Computed values

Q: What does PBEsol on r²SCAN+rVV10 geometries give for the Pt(111)/wz-Al0.67Sc0.33N(0001)/Pt(111) heterostructure under short-circuit conditions (8 cation planes thick, ordered alloy with zigzag chains of the rarer cation, fcc Pt strained to fit the film, abrupt single-domain model, with Ru in place of the metal of the electrode's first plane at its top interface) (remark: not checked against measurements; an electrode reconstructed)?
A: The ΦBn(P↑) − ΦBn(P↓), averaged over both interfaces is -0.09 eV and the energy difference between polarization states (up minus down) is 1.36 J m-2.

Task: estimate the LDA on r²SCAN+rVV10 geometries result for the short-circuited Mo(110)/Pca2_1-HfO2(001)/Mo(110) heterostructure (8 cation planes thick, bcc Mo strained to fit the film, abrupt single-domain model, polarization counted from cubic fluorite, with 1/2 N added for each outermost cation at its top interface) (remark: not checked against measurements).
Answer: ΦBn(P↑) − ΦBn(P↓), averaged over both interfaces -0.26 eV and energy difference between polarization states (up minus down) -0.12 J m-2

Task: estimate the TASK on r²SCAN+rVV10 geometries result for a RuAl/Hf0.5Zr0.5O2/RuAl capacitor (polar Pca2_1 (001) film, (110) electrodes, short-circuited) (8 cation planes thick, ordered alloy, CsCl-type RuAl strained to fit the film, abrupt single-domain model, polarization counted from cubic fluorite, with 1 O added for each outermost cation at its top interface) (remark: not checked against measurements; an electrode reconstructed).
Answer: ΦBn(P↑) − ΦBn(P↓), averaged over both interfaces -0.20 eV

Task: estimate the LDA on r²SCAN+rVV10 geometries result for a short-circuited TiN(111)/Hf0.5Zr0.5O2(001)/TiN(111) capacitor with a polar Pca2_1 film and Ti-terminated electrodes (8 cation planes thick, ordered alloy, rock-salt TiN strained to fit the film, abrupt single-domain model, polarization counted from cubic fluorite, with Zr in place of all the outermost cations at its top interface) (remark: not checked against measurements; a band edge may be pinned at the Fermi level; electrons in the film probably pin an interface's barrier).
Answer: ΦBn(P↑) − ΦBn(P↓), averaged over both interfaces -0.06 eV

Q: What does LDA on r²SCAN+rVV10 geometries give for the short-circuited Ru(0001)/Pca2_1-ZrO2(111)/Ru(0001) heterostructure (6 cation planes thick, hcp Ru strained to fit the film, abrupt single-domain model, polarization counted from cubic fluorite, with 1/2 F added for each outermost cation at its top interface) (remark: not checked against measurements; rough, as the potential in the film isn't linear)?
A: The ΦBn(P↑) − ΦBn(P↓), averaged over both interfaces is 0.04 eV.

Q: What does LDA on r²SCAN+rVV10 geometries give for wurtzite Al0.67Sc0.33N(0001) grown on Pt(111) and capped with Pd(111), under short-circuit conditions (8 cation planes thick, ordered alloy with zigzag chains of the rarer cation, fcc Pt and fcc Pd strained to fit the film, abrupt single-domain model) (remark: not checked against measurements)?
A: The ΦBn(P↑) − ΦBn(P↓), averaged over both interfaces is -0.26 eV and the energy difference between polarization states (up minus down) is 0.07 J m-2.

Task: estimate the PBEsol on r²SCAN+rVV10 geometries result for the short-circuited Mo(110)/Pca2_1-ZrO2(001)/Mo(110) heterostructure (8 cation planes thick, bcc Mo strained to fit the film, abrupt single-domain model, polarization counted from cubic fluorite, with 1/2 O removed for each outermost cation at its top interface) (remark: not checked against measurements).
Answer: ΦBn(P↑) − ΦBn(P↓), averaged over both interfaces -0.14 eV and energy difference between polarization states (up minus down) 0.07 J m-2

Task: estimate the PBEsol on r²SCAN+rVV10 geometries result for a short-circuited TiN(111)/HfO2(001)/TiN(111) capacitor with a polar Pca2_1 film and Ti-terminated electrodes (8 cation planes thick, rock-salt TiN strained to fit the film, abrupt single-domain model, polarization counted from cubic fluorite, with 1 O removed for each outermost cation at its top interface) (remark: not checked against measurements; electrons in the film probably pin an interface's barrier).
Answer: ΦBn(P↑) − ΦBn(P↓), averaged over both interfaces -0.54 eV

Task: estimate the RPBE on r²SCAN+rVV10 geometries result for the Pt(111)/wz-AlN(0001)/Pt(111) heterostructure under short-circuit conditions (8 cation planes thick, fcc Pt strained to fit the film, abrupt single-domain model, with 1/3 N removed and 1/3 O added for each outermost cation at its top interface) (remark: not checked against measurements; an electrode reconstructed).
Answer: ΦBn(P↑) − ΦBn(P↓), averaged over both interfaces -0.33 eV and energy difference between polarization states (up minus down) 0.36 J m-2

Q: What does RPBE on r²SCAN+rVV10 geometries give for a short-circuited capacitor of tetragonal P4mm PbTiO3(001) with VN(001) electrodes (film of 16 cation layers with TiO2 bottom and PbO top terminations, rocksalt VN electrodes matched to the film in-plane lattice, sharp interfaces, monodomain) (remark: not checked against measurements; the electrode is strained by up to 5.3%; sensitive to spin; carriers spilled into the film in r2SCAN+rVV10, so barriers and fields reflect a pinned band edge, not the interface; electrons in the film probably pin an interface's barrier; sensitive to the k-mesh)?
A: The ΦBn(P↑) − ΦBn(P↓), averaged over both interfaces is 0.17 eV.

Task: estimate the LDA on r²SCAN+rVV10 geometries result for a shorted capacitor of polar (Pca21) Hf0.5Zr0.5O2 (111) between Ru(0001) electrodes (6 cation planes thick, ordered alloy, hcp Ru strained to fit the film, abrupt single-domain model, polarization counted from cubic fluorite, with Mg in place of all the outermost cations and 1 O removed for each outermost cation at its top interface) (remark: not checked against measurements).
Answer: ΦBn(P↑) − ΦBn(P↓), averaged over both interfaces -0.39 eV and energy difference between polarization states (up minus down) 0.01 J m-2

Task: estimate the LDA on r²SCAN+rVV10 geometries result for a shorted capacitor of polar (Pca21) ZrO2 (001) between W(110) electrodes (8 cation planes thick, bcc W strained to fit the film, abrupt single-domain model, polarization counted from cubic fluorite, with 1/2 O removed and 1/2 F added for each outermost cation at its top interface) (remark: not checked against measurements).
Answer: ΦBn(P↑) − ΦBn(P↓), averaged over both interfaces -0.09 eV and energy difference between polarization states (up minus down) -0.10 J m-2

Task: estimate the RPBE on r²SCAN+rVV10 geometries result for a zero-bias junction of w-Al0.67Sc0.33N(0001) with Ti-terminated TiN(111) on both sides (8 cation planes thick, ordered alloy with zigzag chains of the rarer cation, rock-salt TiN strained to fit the film, single domain, with Ga in place of all the outermost cations at its top interface) (remark: not checked against measurements; the electrode is strained by up to 5.6%; an interface reacted; carriers spilled into the film in r2SCAN+rVV10, so barriers and fields reflect a pinned band edge, not the interface).
Answer: ΦBn(P↑) − ΦBn(P↓), averaged over both interfaces -0.03 eV